Computed values

Crystal, Symmetry, Case, Method, Remark, Result, experiment
B2Fe5Si (110), I4/mcm, -, r2SCAN, -, surface energy γ 2.43 J/m2, -
Al3O4, P2_1/c, -, r2SCAN, -, volume per atom 10.1 Å^3/atom, -
BaGePb, P2/m, -, r2SCAN+rVV10, -, volume per atom 32.6 Å^3/atom, -
HfIn2O5, P2_1/c, -, r2SCAN, -, density 8.17 g/cm³; formation energy ΔE_cp relative to the most competing phases 73 meV/atom; cohesive energy per atom 5.68 eV/atom, -
hexagonal GeMn3 (10-10), -, -, r2SCAN, -, electron work function 4.21 eV, -
FNbO, R-3m, -, r2SCAN, -, density 5.49 g/cm³; formation energy ΔE_cp relative to the most competing phases 273 meV/atom; cohesive energy per atom 5.96 eV/atom, -
CuO2Yb, P4/mmm, -, r2SCAN, -, bulk elastic modulus 154 GPa, -
CMo2Nb3, C2/m, -, r2SCAN, -, magnetization M 0.00 μB/atom, -
CuMnRbSe2, I-4m2, -, r2SCAN, -, density 5.00 g/cm³; formation energy ΔE_cp relative to the most competing phases -17 meV/atom; cohesive energy per atom 3.55 eV/atom, -
CrRuO5, P-421m, -, r2SCAN+rVV10, -, density 5.04 g/cm³; formation energy ΔE_cp relative to the most competing phases 51 meV/atom; cohesive energy per atom 4.98 eV/atom; electronic DOS g(E_F) 0.16 per eV per atom, -
Sn2W3, P-3m1, -, r2SCAN, -, density 11.29 g/cm³; formation energy ΔE_cp relative to the most competing phases 75 meV/atom; cohesive energy per atom 6.01 eV/atom; electronic DOS g(E_F) 0.27 per eV per atom, -
Cu3FS, P2_13, -, r2SCAN+rVV10, -, magnetization M 0.00 μB/atom, -
Hf3S5, R-3m, -, r2SCAN+rVV10, -, volume per atom 20.5 Å^3/atom, -
Bi2HfS5, Pnma, non-spin-polarized, r2SCAN+rVV10, -, density 7.26 g/cm³; cohesive energy per atom 4.33 eV/atom, -
BiGeTe3, R-3, start: HSE06, G₀W₀@HSE06 with spin-orbit coupling, -, "energy margin of the class assignment at the G0W0 level 0.40 eV; E_inv (G0W0, negative for inverted bands) 0.40 eV", -
InSbTeZn, P3m1, -, r2SCAN, -, shear modulus 19 GPa; Young's modulus E 49 GPa, -
Fe9O16V3, P1, -, r2SCAN+U, the magnetic order is undecided, largest atom-resolved magnetic moment 3.71 Bohr magnetons; J_s 0.81 T; energy by which FM order is favored over the best competing order -88.4 meV per magnetic atom, -
CdCsNdTe3, Cmcm, -, HSE06, 4f levels left out, calculated smallest valence-to-conduction band separation at the same k-point 2.22 eV; bandgap calculated with spin–orbit coupling (SOC) 1.90 eV, -
Cr2Ge, P-3m1, -, r2SCAN, -, largest atom-resolved magnetic moment 3.23 Bohr magnetons; J_s 0.00 T; absolute spin polarisation at the Fermi level 0.00 %; energy by which FM order is favored over the best competing order -426 meV per magnetic atom, -
CoCrGaMnN4, P4/nmm, -, r2SCAN, -, volume per atom 8.8 Å^3/atom, -
Fe6Pd, I4/mmm, -, r2SCAN, -, heat of formation -0.04 eV/atom, -
BOsTa, Pmma, -, r2SCAN, -, heat of formation -0.60 eV/atom, -
Cu6In, P6_3/m, -, r2SCAN, -, volume per atom 12.8 Å^3/atom, -
NbGa3B2, Amm2, -, r2SCAN, -, density 6.20 g/cm³; formation energy ΔE_cp relative to the most competing phases 66 meV/atom; cohesive energy per atom 4.87 eV/atom; electronic DOS g(E_F) 0.30 per eV per atom, -
ordered Ta0.25Nb0.75BeB (11-21), P-6m2, -, r2SCAN, -, surface energy γ 3.65 J/m2, -
F8SeTi, P2_12_12_1, -, r2SCAN+rVV10, -, volume per atom 14.0 Å^3/atom, -
B12Ba3O2, I4/mmm, -, r2SCAN, -, shear modulus 86 GPa; Young's modulus E 209 GPa, -
tetragonal BiLaOS2, -, -, vdW-DF3-opt2, -, density 6.26 g/cm³; formation energy ΔE_cp relative to the most competing phases 2 meV/atom, -
BaMo2O6, P4/mmm, -, r2SCAN, -, heat of formation -2.44 eV/atom, -
Fe2(SO4)2(OH)2·7H2O, P1, -, derived from the RPA on the spins' coupling (on r2SCAN+U's orbitals), -, RPA energy of the ferromagnetic state relative to the most stable antiparallel order 41 meV per magnetic atom, -
c-In2O3, -, non-spin-polarized, r2SCAN, -, heat of formation -1.85 eV/atom, "In2O3 (cubic, Ia-3): formation enthalpy = -925.79 kJ/mol (298.15 K)"
Na6P4O10·4H2O, P-1, -, r2SCAN+rVV10, -, density 2.33 g/cm³; formation energy ΔE_cp relative to the most competing phases 72 meV/atom; cohesive energy per atom 4.28 eV/atom, -